Simulation summary

formula; space group; system; functional; remark; result
In-Ga-O in the amorphous phase (In:Ga at. ratio 1:5); -; Ga atom (bonded to 5 O at 1.82 to 1.96 Å), non-defective cell, melt-quench realization 5; HSE06 on r²SCAN geometries; "such values missed their lab check; a learned potential made the glass"; ⁷¹Ga quadrupolar coupling constant C_Q 17.7 MHz
aqueous [Ce(H2PO2)(H2O)7]²⁺; -; "dodecahedral, doublet, ligand bound by 1 O; ligand, in any protonation state: hypophosphite"; ωB97M-V/SMD//B3LYP-D4 with no outer waters; -; "E_HOMO -9.164 eV; E_LUMO (possibly a diffuse state) 0.275 eV; continuum-model energy of solvation -947.9 kJ mol⁻¹; electric dipole moment with respect to the center of mass 16.01 D"
CH2NN* dissociation into CH2* and N2* on Pt(111); -; -; harmonic transition-state theory on r²SCAN+rVV10//rev-vdW-DF2; the same calculation in rev-vdW-DF2 missed its lab check on barriers; "log10 of the forward rate constant in s⁻¹ at 200 °C 9.6; log10 of the forward rate constant in s⁻¹ at 300 °C 10.3; log10 of the forward rate constant in s⁻¹ at 400 °C 10.8; base-10 logarithm of the per-site reverse rate constant in s⁻¹ at 300 °C and unit coverages 0.2"
amorphous-phase In2O3; -; "In atom (with a share of the trapped electrons; neighbours O at 2.15, 2.20, 2.20, 2.27 and 2.37 Å; nearest metal In at 2.82 Å; 2.1 Å from the defect) at an O vacancy with one H 2.6 Å away (charge -1; as H on metal; the missing O was bonded to 4 In; the metals nearest to the vacant site are In at 1.8 Å, In at 2.1 Å, In at 2.3 Å, In at 3.0 Å and In at 3.9 Å)"; LAK on r²SCAN geometries; "such values missed their lab check, which had only other elements; a learned potential made the glass; it may ionize in a larger cell; metals trap two of the electrons, and in HSE06 such forms are almost never as stable as charge +1; the sign means little, as η is near 1"; "C_Q(¹¹⁵In) -90 MHz; EFG asymmetry parameter η 0.86"
wurtzite AlN; P63mc; Ti on Al's site next to Y on Al's site, charge 0, spin 1/2, about Cs symmetry, nucleus: Y with 5 N at 2.16 to 2.90 Å, part of the defect, 3.14 Å from the atom with the most spin; HSE06; "hardly checked against measurements for such a metal; the isotropic part lacks core polarization"; "yttrium-89 principal hyperfine coupling closest to zero 0.45 MHz; intermediate-magnitude principal component of A(⁸⁹Y) 2.79 MHz; largest-magnitude principal component of A(⁸⁹Y) 2.97 MHz"
gaseous WCl5(NEt2); -; name: pentachloro(diethylamido)tungsten; binary-encounter-Bethe (BEB) theory on Hartree-Fock orbitals with an ωB97M-V threshold; not checked against measurements; "total electron impact ionisation cross-section at 70 eV 30.7 Å²; total electron impact ionisation cross-section at 100 eV 30.0 Å²; total electron impact ionisation cross-section at 200 eV 23.7 Å²; total electron impact ionisation cross-section at 500 eV 13.8 Å²; total electron impact ionisation cross-section at 1000 eV 8.37 Å²"
a-In–Ga–Zn–O with cation ratio In:Ga:Zn = 1:4:1; -; "O atom (bonded to 3 Ga; 3.43 Å from the defect) at an O vacancy holding one H (charge +1; as H on metal; the missing O was bonded to 2 Ga and 1 Zn; nearest metals Ga at 1.7 Å, Ga at 2.2 Å, Zn at 2.7 Å, Ga at 2.9 Å and Ga at 3.5 Å)"; r²SCAN; "such values missed their lab check; a learned potential made the glass"; "¹⁷O C_Q 5.04 MHz; EFG asymmetry parameter η 0.48"
the gas-phase dissociative ionization e⁻ + MoCpBr2 → MoBr2 + Cp⁺ + 2 e⁻; -; -; CCSD(T)//ωB97X-D3(BJ); not checked against measurements; thermochemical onset at 0 K 12.42 eV
gaseous As(NH2)(NHtBu)2; -; name: aminobis(tert-butylamino)arsine; binary-encounter-Bethe (BEB) theory on G0W0 levels//ωB97X-D3(BJ); not checked against measurements; "total electron impact ionisation cross-section at 50 eV 34.1 Å²; total electron impact ionisation cross-section at 70 eV 35.9 Å²; total electron impact ionisation cross-section at 100 eV 34.7 Å²; total electron impact ionisation cross-section at 200 eV 27.3 Å²; total electron impact ionisation cross-section at 500 eV 15.8 Å²; total electron impact ionisation cross-section at 1000 eV 9.56 Å²"
HI* → H* + I* on CH2CHCHCH2-precovered Mo(110) (1.8 CH2CHCHCH2/nm²); -; slab cell with a surface area of 1.12 nm²; r²SCAN+rVV10//rev-vdW-DF2; "the same calculation in rev-vdW-DF2 missed its lab check on clean surfaces' barriers; the layer has a lower arrangement that the search missed; the clean surface was searched harder than the layer; the saddle is mainly another motion than the bond's breaking; the clean surface's value is doubtful"; change in transition-state energy from the clean surface, with both energies relative to the gas 0.21 eV
InP; F-43m; ordered alloy with yttrium at a site fraction x = 1/8 on the indium sublattice, F-43m In7YP8 cell, zero net charge, [111] tensile loading, transverse and shear stresses relaxed; HSE06 on r²SCAN geometries; on a coarse k-mesh that may miss the band edges; band gap at the r2SCAN peak stress (highest occupied to lowest unoccupied level, zero if the solute adds carriers) 0.42 eV
a-In–Ga–Zn–O with cation ratio In:Ga:Zn = 10:1:1; -; "O atom (of a hydroxyl; neighbours Ga at 1.86 Å (which has 5 O), In at 2.24 Å (6 O); H at 0.996 Å; 1.0 Å from the defect) at interstitial H (charge +1; as a hydroxyl; nearest metals Ga at 2.4 Å, In at 2.6 Å, In at 2.8 Å, In at 2.9 Å and Zn at 3.2 Å)"; HSE06 on r²SCAN geometries; "such values missed their lab check; a learned potential made the glass; includes a lasting rearrangement of the glass"; "¹⁷O C_Q -4.95 MHz; EFG asymmetry parameter η 0.85"
AlCl3 adsorbed on Al-terminated RuAl(100) precovered with 1.9 chd per nm²; -; 1.61 nm² cell, chd: 1,3-cyclohexadiene; r²SCAN+rVV10//rev-vdW-DF2; the same calculation in rev-vdW-DF2 missed its lab check on clean surfaces; adsorption energy, with more negative values meaning stronger binding -2.84 eV
hydroxylated wurtzite ZnO(0001), with 5.6 bridging OH per nm²; -; "surface Zn atom (bonded to 4 O, and to F of the adsorbate; 1.2 Å below the adsorbate-free surface's top heavy atom) beside intact adsorbed BF3, coverage 0.92 per nm²"; PBEsol ΔSCF on r²SCAN+rVV10 geometries; "its lab check passed, but had no case like this; the slab has an unscreened polarization field; the slab's own field lowers the top's lines by roughly 0.2 eV against the substrate's; a bond of the surface opens"; Zn 2p3/2 binding energy shift relative to the substrate peak 0.39 eV
Nb_6 cluster adsorbed on a freestanding MoS2 monolayer with a top-side S vacancy concentration of 1/16; -; without surface reaction; HSE06+D3(BJ)//r²SCAN+rVV10; "the same calculation in r2SCAN+rVV10 missed its lab check; rests on an intact structure that is metastable against reacting with the surface; the program warned about an electronic state; the flat form isn't level"; relative energy of the upright or heaped isomer with respect to the flat-lying isomer -1.09 eV
thermally activated (plasma-free) ALD of HfN on HfN(100) exposing both Hf and N, half-cycles in the order HfBr4, (CH3)2NNH2; -; doses: 10 Pa for 2 s then 100 Pa for 10 s, with 5 s purges; a mean-field microkinetic model on optB88-vdW//rev-vdW-DF2 (worse than guessing on published processes); "this model missed its lab check; the model lacks some of a nitride's states, so a lack of growth may be false; no growth of HfN; that may be false, as this functional puts deposition too far uphill"; "net growth per cycle (GPC) of Hf at 400 °C 0.024 atoms/nm²; net growth per cycle (GPC) of N at 400 °C 0.033 atoms/nm²"
bixbyite Y2O3; -; Y-site Zr adjacent to an Y monovacancy, net charge -2, on 6-fold Y (Y–O distance 2.28 Å) and 6-fold Y (Y–O distances 2.25 to 2.33 Å) sites; r²SCAN; such values missed their lab check; "O 1s BE(defective) − BE(pristine), initial state only, single atom, higher-valued of 2 kinds of site at 3.3 Å from the defect centre -0.28 eV; initial-state ΔBE(O 1s) vs. defect-free crystal (single atom at r = 3.8 Å from defect center) -0.20 eV; initial-state ΔBE(O 1s) vs. defect-free crystal (single atom at r = 4.1 Å from defect center) -1.25 eV; initial-state ΔBE(O 1s) vs. defect-free crystal (single atom at r = 4.2 Å from defect center) -1.25 eV"
a-InGaZnO4 with OH (reconstructed), OH → Br at 6.9 nm⁻²; -; recoil ejection of ZnBr from the surface, kick along the outward normal to the group ZnBr as a whole with ligands that it shared with its neighbours, which has 2 Zn-O, 1 Zn-Br, 1 Br-In and 1 Br-Zn bonds to the surface and whose Zn lies 1.66 Å below the highest atom, 1.16 nm² cell at 0 K; RPBE on r²SCAN geometries; "not checked against measurements; a learned potential made the glass"; energy required to fully detach neutral ZnBr without re-optimisation of either fragment 4.50 eV
IrO2; P42/mnm; Y migration by the vacancy mechanism, on Ir's site, paired with a vacancy of Ir, rich limits set by the pure elements or spontaneous vacancies, ignoring other compounds; r²SCAN; "this method missed its lab check; a structure wasn't relaxed in its final electronic state; diffusion in real samples may be far faster"; "activation energy of diffusion with equilibrium vacancies, Ir-rich 8.15 eV; activation energy of diffusion with equilibrium vacancies, O-rich 5.29 eV"
zinc-blende GaAs; F-43m; Ta interstitial, charge +1, spin 1, about C3v symmetry, nucleus: As with 4 Ga at 2.45 to 2.59 Å and 1 Ta at 2.89 Å, 2.89 Å from the atom with the most spin, mean of 3 alike; PBEsol on HSE06 geometries; -; "quadrupole coupling constant e²qQ/h of ⁷⁵As 41.8 MHz; net unpaired spin inside the atomic Voronoi polyhedron 0.048 electrons"
zinc-blende GaP; F-43m; Si on Ga's site next to Te on P's site, in its lowest form at each charge; r²SCAN; "the pair may not be bound; not checked against measurements"; "(0/2+) charge transition level above the VBM 1.20 eV; pressure coefficient of the (+2/0) transition level relative to the valence band maximum -8 meV/GPa; pressure coefficient of the depth of the (+2/0) charge transition level below the conduction band edge -11 meV/GPa"
biaxially strained (−3.0%) clean Ge(001)-(2×1); -; neutral As atom on Ge's site, in-plane supercell area 1.20 nm²; r²SCAN+rVV10; this method missed its lab check; layer-9-to-layer-2 segregation energy, negative values favour segregation -0.68 eV
amorphous SiO2 surface model (OH coverage = 4.1 nm⁻²); -; "band of the skeletal bend at N bonded to two C and Si (mixed with the skeletal bend at Si bonded to two C, N and O; one mode per cell) at the reacting site after the step O-H* + SiMe3(NEt2) → O-SiMe2(NEt2)* + CH4, 1.5 nm² per periodic cell"; PBEsol; "not checked against measurements; one small patch, and a learned potential made the glass; the product may have lower forms; rough, from few k-points"; integrated IR absorption intensity per cell, summed over both in-plane polarisations 190 km/mol
cassiterite (SnO2); -; Sn-site In adjacent to Sn-site Sb, most favourable atomic arrangement for each defect charge; HSE06; not checked against measurements; "minimum principal component of the elastic dipole tensor for q = 0 (positive = expansive) 1.4 eV; intermediate eigenvalue of the elastic dipole tensor in charge state 0 (positive for lattice expansion) 1.6 eV; largest eigenvalue of the defect force-dipole tensor at charge 0 (positive when the defect expands the lattice) 2.3 eV"